Computed values

An isolated sheet of Mo2S3Se was studied in DFT-LDA, where its CBM depth below vacuum equals 4.46 eV.

The (11-20) surface plane of GaN2Sc [P3m1] (6.7-Å-thick slab) was studied in HSE, where its CBM depth below vacuum equals 2.06 eV.

The (010) surface plane of BiGe2SbTe5 [Cm] (6.2-Å-thick slab) was studied in GGA-PBE, where its CBM depth below vacuum equals 3.74 eV.

Within GGA-PBE, the (001) surface of rock-salt PbTe [Fm-3m] (9.6 Å film) is found to have a CBM depth below vacuum of 3.79 eV. In experiments on PbTe (Fm-3m), the electron affinity is 4.6 eV.